Simulation summary

SCAN run on Sr2RuN2 (I4/mmm, no. 139) finished: calculated band-gap energy = 0.00 eV
HSE06 run on V2MnIr2Ru (I4mm, no. 107) finished: calculated band-gap energy = 0.00 eV
HSE06 run on ZrRuTe (F-43m, no. 216), uniaxial strain ε = +2.4% along [111] finished: calculated band-gap energy = 1.76 eV
r2SCAN run on MgCd4S2Se3 (Imm2, no. 44), ε_biax = +3% in the (001) plane finished: calculated band-gap energy = 1.45 eV
r2SCAN run on Al2CTe (I-42d) finished: calculated band-gap energy = 1.07 eV
HSE06 run on Ca4S3Se (P4/mmm, no. 123) finished: calculated band-gap energy = 3.24 eV
r2SCAN+D4 run on BaSrSbF (P4/nmm, no. 129) finished: calculated band-gap energy = 1.23 eV
CAM-B3LYP run on CdBe4S2Se3 (Imm2, no. 44), uniaxial strain ∥ [010]: +3%, transverse dimensions constant finished: calculated band-gap energy = 5.95 eV